Calculated properties

Formula; Symmetry; Case; Functional; Remark; Result
boron nitride (BN); No. 216; interstitial N (N_i), most favourable atomic arrangement for each defect charge; DFT-HSE06; not checked against measurements; "change in defect formation energy at -1.5% volumetric strain under hydrostatic deformation, charge state 0 402 meV; change in defect formation energy at +1.5% volumetric strain under hydrostatic deformation, charge state 0 -391 meV; strain-induced change in formation energy of the defect in charge state 0, most favourable orientation, (001) biaxial strain of -2% 289 meV; strain-induced change in formation energy of the defect in charge state 0, most favourable orientation, (001) biaxial strain of +2% -1219 meV; ΔE_form (-1% strain, uniaxial stress ∥ [110], q = 0, most stable orientation) 73 meV; ΔE_form (+1% strain, uniaxial stress ∥ [110], q = 0, most stable orientation) -315 meV"
wurtzite GaN; P63mc; As on N's site next to interstitial H, in its lowest form at each charge; DFT-HSE06; not checked against measurements; "thermodynamic transition level ε(+1/-1) relative to the valence band maximum at a hydrostatic volumetric strain of -1.5% 2.674 eV; thermodynamic transition level ε(+1/-1) relative to the valence band maximum at a hydrostatic volumetric strain of +1.5% 2.692 eV; defect level E(+1/-1) − E_v, (001) biaxial strain of -2% 2.503 eV; defect level E(+1/-1) − E_v, (001) biaxial strain of +2% 2.741 eV; thermodynamic transition level (+1/-1) relative to the valence band maximum, uniaxial stress along [100] giving -1% strain, energetically preferred orientation 2.626 eV; thermodynamic transition level (+1/-1) relative to the valence band maximum, uniaxial stress along [100] giving +1% strain, energetically preferred orientation 2.687 eV"
isolated Co adatom on F-covered Si(111) (F bound 1:1 to the top-layer Si atoms); -; -; r2SCAN+rVV10; "this method missed its lab check on barriers; the adatom is metastable, as it's lower once it enters or rearranges the surface; it may sink or react before it hops; it lies within the top layers, so is no ordinary adatom; may depend on the cell and k-mesh; an idealized termination"; E_a for hopping along the fast-diffusion direction 1.793 eV
NbN; P-6m2; Al migration by the vacancy mechanism, on Nb's site, paired with a vacancy of Nb; PBEsol on r2SCAN geometries; "not checked against measurements; activation energies built on it missed their lab check"; "in-plane migration barrier, (001) plane 2.82 eV; upper-bound activation energy for migration in three dimensions 3.51 eV; highest saddle-point energy for solute jumps, relative to the most stable solute–vacancy pair 1.00 eV"